Within r²SCAN, GaN (F-43m) (in tension along [100], other stresses relaxed) is found to have an interatomic distance of the most elongated Ga-N neighbor pair at 0% strain in tension of 1.950 Å, an interatomic distance of the most elongated Ga-N neighbor pair at 1% strain in tension of 1.953 Å, an interatomic distance of the most elongated Ga-N neighbor pair at 2.5% strain in tension of 1.956 Å, an interatomic distance of the most elongated Ga-N neighbor pair at 5% strain in tension of 1.963 Å, an interatomic distance of the most elongated Ga-N neighbor pair at 7.5% strain in tension of 1.971 Å and an interatomic distance of the most elongated Ga-N neighbor pair at 10% strain in tension of 1.981 Å.